Simulation summary

Q: What does r²SCAN with semicore states give for an O atom (bonded to 3 In and 1 Ga at 1.94 to 2.24 Å) in a-InGaZnO4 (cooling rate 3 K/ps) (quenched, defect-free, sample ID 4) (remark: such values missed their lab check; a learned potential made the glass)?
A: The quadrupole coupling C_Q of ¹⁷O is 1.37 MHz.